Crystal; Symmetry; Functional; Shear modulus [GPa]; Young's modulus [GPa]; measured
NaAlH4 (sodium alanate); I41/a; r2SCAN meta-GGA; 15; 36; -
Li2VO2F (lithium vanadium oxyfluoride); Cmcm; r²SCAN+U; 89; 208; -
Ba2Mn2Fe7GaO16; Pc; r²SCAN+U; 46; 122; -
BaSrMgWO6; F-43m; r2SCAN meta-GGA; 87; 217; -
Al2Mo4O9; P321; r²SCAN+U; 92; 240; -
CrAsO4 (chromium arsenate); I41md; r²SCAN+U; 122; 309; -
YCoGe2; Cmcm; r2SCAN meta-GGA; 45; 120; -
TiS; P-6m2; r2SCAN meta-GGA; 107; 259; -
Mn2SiO4 (manganese orthosilicate); I-42d; r²SCAN+U; 28; 76; Mn2SiO4 (Pnma): shear modulus = 54.5 GPa (300 K, isotropic average)
MnNi6Be3Si2; P4/nmm; r2SCAN meta-GGA; 76; 202; -
Au3F8; P21/c; r²SCAN+rVV10; 13; 34; -
LiPbMnTa2S5; P3m1; r2SCAN meta-GGA; 31; 83; -
YPtAl; P-6m2; r2SCAN meta-GGA; 31; 86; -
Cu3GaSe3; Cm; r2SCAN meta-GGA; 27; 71; -
BiNbO4; P213; r2SCAN meta-GGA; 18; 45; -
CrTiNb8O7; P4/mmm; DFT (PBEsol); 97; 256; -
Nb4Mn6ZnGa; P-3m1; r2SCAN meta-GGA; 89; 212; -
Be3N2; Ia-3; r²SCAN+rVV10; 202; 467; -
CuBeO2; P42/mmc; r²SCAN+U+rVV10; 66; 178; -
Mo2B2O9; Pm; r2SCAN meta-GGA; 29; 65; -
TiBe; Pm-3m; DFT (PBEsol); 79.7; 199; -
Cr2GeC (chromium germanium carbide); P63/mmc; DFT (PBEsol); 80; 212; Cr2GeC (211 MAX phase, P63/mmc): shear modulus = 80 GPa, Young's modulus = 208 GPa
KSiNH4F14; P1; r2SCAN meta-GGA; 5; 13; -
TiCrAs; P-62m; r2SCAN meta-GGA; 73; 182; -